When Hf<sub>0.5</sub>Zr<sub>0.5</sub>O<sub>2</sub> in the tetragonal P42/nmc phase with 3.12% scandium and 3.12% phosphorus substitution on the cation sublattice (stress-free, one quasi-random Hf15Zr15ScPO64 cell) is calculated with r2SCAN+rVV10, the mean bond length of Sc is 2.173 Å and the mean bond length of Zr is 2.146 Å.